First-principles data

crystal, space group, case, functional, remark, result
Hf3Te2, I4/mmm, "Au substituting for Hf (13-fold site), 1 in 15", rVV10, -, density of states within about 0.4 eV of the Fermi level 0.571 states/eV per atom
indium gallium aluminum nitride In3GaAl3N7, Cm, "Ga_Al^× (site 3 of 3), 42-atom cell, from the pure elements", r2SCAN+rVV10, doubtful: it includes the strain energy of another functional's geometry, formation energy 1.86 eV
BaCa3Pd intermetallic, P63/mmc, "(10-10) facet, 14.1 Å film", optB88-vdW, -, density of states within about 0.2 eV of the Fermi level 0.824 states/eV per atom
Pt4Si, P4/nmm, "(100) surface, 5.9 Å film", HSE06 hybrid DFT, doubtful, density of states within about 0.2 eV of the Fermi level 0.569 states/eV per atom
scheelite-type yttrium orthovanadate, -, "Ag_Y, 1 in 4", LDA+U, -, net spin moment of the cell 2.001 μB; largest spin moment on one atom 0.595 μB
SrPtZn intermetallic, P4/nmm, "(100) facet, 6.5 Å film", GGA-PBEsol, -, surface energy 0.91 J/m²
tantalum niobium molybdenum phosphide TaNbMoP3, Cm, "(010) facet, 6.5 Å film", r2SCAN meta-GGA, -, density of states within about 0.2 eV of the Fermi level 0.692 states/eV per atom
BeZn3SeTe3, Cm, "(010) facet, 4.1 Å film", r2SCAN meta-GGA, -, electron affinity 2.68 eV
UNCl, P4/nmm, "(100) surface, 11.4 Å film", PBEsol+SOC, -, "largest spin moment on one atom 1.617 μB; largest orbital moment on one atom, in size 2.641 μB"
Zr2V3W, R-3m, "neutral Zr-on-V antisite, 24-atom cell, from the pure elements", HSE06 hybrid DFT, doubtful: it includes the strain energy of another functional's geometry, formation energy 0.76 eV
francium silver sulfide FrAg3S2, P-3m1, -, GGA-PBEsol, -, volume 30.9 Å³ per atom
ordered CrHf0.5Zr0.5N2, R3m, "Ni_Cr (site 1 of 2), 1 in 8", GGA-PBEsol, -, lattice constant a 3.108 Å; lattice constant c 28.93 Å; mean distance from the doped site to its 6 nearest neighbours 2.148 Å; change in volume per atom 0.418 %
ordered Hf0.5Zr0.5Ag, P4mm, -, WC, -, density of states within about 0.2 eV of the Fermi level 0.552 states/eV per atom; mean Fermi velocity 4.692 10⁵ m/s
titanium tungsten carbide Ti4W4C5, R3m, "vanadium atom occupying a Ti lattice site (3-fold site), 1 in 8", SCAN+rVV10, -, density of states within about 0.4 eV of the Fermi level 0.451 states/eV per atom
CaEuPBr, P2/m, -, r2SCAN meta-GGA, -, largest spin moment on one atom 6.537 μB; energy of mixing from Eu2PBr and Ca2PBr in the R-3m structure 11.62 meV/atom
neodymium tritelluride, Cmcm, "2D sheet, 1 layer", LDA+U, doubtful, work function 5.30 eV
Hf4RhPd intermetallic, Cmmm, "(010) facet, 10.5 Å film", r2SCAN+SOC, doubtful: it includes the strain energy of another functional's geometry, surface energy 2.60 J/m²
ZrTiPdIn intermetallic, P4mm, "(110) facet, 8.5 Å film", HSE06 hybrid DFT, -, density of states within about 0.2 eV of the Fermi level 0.682 states/eV per atom
Ga7P2As2Sb3, P1, "Al_Ga (next to 4 Sb), 1 in 14", PET-OMat-S+D3(BJ) (machine-learned potential), -, substitution energy 0.09 eV
rubidium strontium tin selenide Rb2SrSn2Se4, C2/m, "(010) facet, 8.4 Å film", r2SCAN meta-GGA, -, electron affinity 2.68 eV
Ba2Ag3ZnAl4, P-4m2, "neutral Al vacancy (site 2 of 3), 40-atom cell", r2SCAN+SOC, "doubtful: the average over energy may be far from the value at the Fermi level itself, and can even change the other way", density of states within about 0.4 eV of the Fermi level 0.565 states/eV per atom
Ta3Ag2 intermetallic, I4/mmm, "(110) facet, 7.1 Å film", HISS, -, density of states within about 0.2 eV of the Fermi level 0.483 states/eV per atom
NaNiO6I, P312, "(11-20) facet, 7.4 Å film", HSE06 hybrid DFT, -, electron affinity 5.92 eV
strontium ruthenium germanide SrRuGe3, P63/mmc, "(11-20) facet, 9.2 Å film", r2SCAN meta-GGA, -, mean distance to the nearest neighbour 2.566 Å; distance between the film's outermost nuclei 8.586 Å; shortest distance between two atoms 2.357 Å